Simulation summary

Calculations on neutral antisite gold on the cobalt sublattice (Au$_{Co}$) in Hf$_{5}$Co$_{2}$Au (I4/mcm, tetragonal) (relative to the pure elements, supercell of 32 atoms) with HSE (remark: doubtful: it includes the strain energy of another functional's geometry) yield a defect formation energy of -0.62 eV.

With SevenNet-l3i5 (machine-learned potential), we obtain for a neutral vacant silver site (Va$_{Ag}$) in KAgO$_{2}$ (Pmmm, orthorhombic) (relative to the pure elements, supercell of 32 atoms) a defect formation energy of 2.79 eV.

With rVV10, we obtain for neutral antisite tin on the sulfur sublattice (Sn$_{S}$) (site 2 of 6) in HfSnS$_{3}$Te (Cm, monoclinic) (relative to the pure elements, supercell of 24 atoms) a defect formation energy of 1.14 eV.

With MS1, we obtain for a neutral Si interstitial in LaV2Si2C (P4/mmm) (24-atom cell, from the pure elements) (remark: doubtful: it includes the strain energy of another functional's geometry) a defect formation energy of 4.91 eV.

With PET-MAD-S 1.6 (machine-learned potential), we obtain for neutral antisite gold on the calcium sublattice (Au$_{Ca}$) in ordered Ba$_{0.5}$Ca$_{0.5}$Au (Fm$\bar{3}$m, cubic) (relative to the pure elements, supercell of 32 atoms) a defect formation energy of 0.61 eV.

With r2SCAN+SOC, we obtain for a neutral Li-on-Ti antisite in LiCu3TiTe4 (P-43m) (36-atom cell, from the pure elements) (remark: doubtful: it includes the strain energy of another functional's geometry) a defect formation energy of 1.98 eV.

Calculations on neutral lithium in an interstitial position (Li$_{i}$) in Pb$_{7}$S$_{2}$Se$_{3}$Te$_{2}$ (P$\bar{1}$, triclinic) (relative to the pure elements, supercell of 28 atoms) with HSE (remark: doubtful: it includes the strain energy of another functional's geometry) yield a defect formation energy of -0.39 eV.

Calculations on a neutral Cu-on-Ni antisite in NiCuAl3 (P3m1) (30-atom cell, from the pure elements) with TPSS (remark: doubtful: it includes the strain energy of another functional's geometry) yield a defect formation energy of 1.22 eV.

Calculations on neutral antisite zinc on the arsenic sublattice (Zn$_{As}$) (4-fold site) in Ba$_{2}$Pd$_{4}$ZnAs$_{3}$ (P$\bar{4}$m2, tetragonal) (relative to the pure elements, supercell of 30 atoms) with OFR2 (remark: doubtful: it includes the strain energy of another functional's geometry) yield a defect formation energy of 0.99 eV.

With vdW-DF, we obtain for a neutral Se vacancy in Cu2Ga2SeTe3 (C2) (32-atom cell, from the pure elements) (remark: doubtful: it includes the strain energy of another functional's geometry) a defect formation energy of 2.01 eV.

Calculations on a neutral vacant tantalum site (Va$_{Ta}$) (14-fold site) in Zr$_{2}$Ta$_{3}$Si$_{4}$ (P2$_{1}$/c, monoclinic) (relative to the pure elements, supercell of 36 atoms) with r²SCAN yield a defect formation energy of 3.26 eV.

With PET-OMAD-S (machine-learned potential), we obtain for neutral antisite lanthanum on the magnesium sublattice (La$_{Mg}$) in MgLaPt$_{4}$Al$_{2}$ (R$\bar{3}$m, rhombohedral) (relative to the pure elements, supercell of 32 atoms) a defect formation energy of 2.01 eV.

With r2SCAN+D3(BJ), we obtain for neutral antisite hafnium on the titanium sublattice (Hf$_{Ti}$) in HfTiS$_{2}$Se$_{2}$ (C2/m, monoclinic) (relative to the pure elements, supercell of 36 atoms) a defect formation energy of -0.77 eV.

Calculations on a neutral In vacancy (site 5 of 6) in In6GaNAs6 (Cm) (42-atom cell, from the pure elements) with GGA-PBEsol yield a defect formation energy of 2.71 eV.

Calculations on a neutral vacant hafnium site (Va$_{Hf}$) (next to 6 C) in Hf$_{3}$AlCN (P$\bar{3}$m1, trigonal) (relative to the pure elements, supercell of 48 atoms) with GGA-PBEsol yield a defect formation energy of 7.99 eV.

With HSE06+D3(BJ), we obtain for neutral lithium in an interstitial position (Li$_{i}$) in VSn$_{4}$S$_{5}$Se$_{5}$ (P3m1, trigonal) (relative to the pure elements, supercell of 45 atoms) (remark: doubtful: it includes the strain energy of another functional's geometry) a defect formation energy of -1.77 eV.